Computed values

Calculations on CaHf(BO₃)₂ (R3̄) with r2SCAN yield a volume of 11.2 Å³ per atom. Calculations on the (100) surface plane of AgBi₂NbTe₂O₁₀ (P1̄) with r2SCAN yield a surface energy of 0.37 J/m². With r2SCAN, we obtain for Th₃Pt₃Sb₄ (I4̄3d) a shear modulus of 60 GPa and a Young's modulus of 155 GPa. Calculations on the (111) surface of ZnAl2Se4 (Fd-3m) with r2SCAN yield a surface energy of 0.39 J/m². Calculations on MgPt₅Zn₂ (I4/mmm) with r2SCAN yield a calculated band gap of 0.00 eV. Calculations on TlLaSe₂ (R3̄m) with r²SCAN+rVV10 yield a formation energy of -1.65 eV per atom. Calculations on KNbSe2 (P21/m) with r²SCAN+rVV10 yield a shear modulus of 34 GPa and a Young's modulus of 86 GPa. With r2SCAN, we obtain for Mg₅Hg₃ (P6₃/mcm) a density of 6.97 g/cm³, an energy above competing phases of -3 meV/atom, a cohesive energy of 1.47 eV/atom and a states at Fermi level of 0.26 per eV per atom. With r2SCAN, we obtain for the (10-17) surface of Zr6Pd16Si7 (R3m) a surface energy of 1.66 J/m². Calculations on CsSc₄SnO₂Te₂ (Amm2) with r2SCAN yield a density of 4.68 g/cm³, an energy above competing phases of 123 meV/atom, a cohesive energy of 4.97 eV/atom and a states at Fermi level of 0.29 per eV per atom. With r²SCAN+rVV10, we obtain for GeSb₇Te₄ (P3̄m1) a magnetic moment of 0.00 μB per atom. With r2SCAN, we obtain for CsSc₂ZrAsTe₃ (R3m) a formation energy of -1.32 eV per atom. With r²SCAN+rVV10, against HSE06's band edges, we obtain for Sb_{Te} in Mg₂HgTe₃ (Cmc2₁) a defect's acceptor level, above the valence-band top of 0.74 eV, a defect's deepest level, from the nearer band edge of 0.74 eV, a peak energy of the acceptor's emission of 1.14 eV and a defect's classical barrier to capture of 1.03 eV. With r2SCAN, we obtain for Sc2SiO5 (Pnnm) a volume of 13.6 Å³ per atom. With r2SCAN, we obtain for the (20-21) surface of ScHf (P-6m2) a surface energy of 1.67 J/m². With PBEsol, we obtain for KZr4N5 (R-3m) a shear modulus of 100 GPa and a Young's modulus of 252 GPa. Calculations on CuMnSe₂ (I4̄2d) with r2SCAN yield a volume of 22.2 Å³ per atom. Calculations on GdSc₂₂CrTe₁₂Se₂₄ (Pm) with r²SCAN+rVV10 yield a density of 4.81 g/cm³, an energy above competing phases of 49 meV/atom and a cohesive energy of 4.98 eV/atom. With HSE06, we obtain for Ag3TaS4 (P-43m) a calculated least direct gap of 3.38 eV, a calculated band gap with spin-orbit coupling of 2.66 eV, a density of 4.51 g/cm³ and an energy above competing phases of -63 meV/atom. With r2SCAN, we obtain for Cu3O (I-4m2) a bulk modulus of 98 GPa. With r²SCAN+rVV10, we obtain for the (0001) surface plane of GaAlS₃ (P3̄m1) an ionization energy of 7.63 eV. Calculations on BaNi₂B₂ (Cmcm) with r2SCAN yield a formation energy of -0.37 eV per atom. Calculations on Tb₅ZrN₆ (C2/m) with r2SCAN yield an energy above competing phases of -7 meV/atom and a states at Fermi level of 0.13 per eV per atom. Calculations on Ac2NTe (P4/nmm) with PBEsol yield a formation energy of -1.37 eV per atom.